First-principles data

complex of four-coordinated N with neighboring Nb and Si atoms in HfO2 under Δμ(O) = −3.35 eV conditions by VASP (PBEsol, Makov-Payne) (remark: Fermi level 2 eV below the conduction edge) -> formation energy 0.909 eV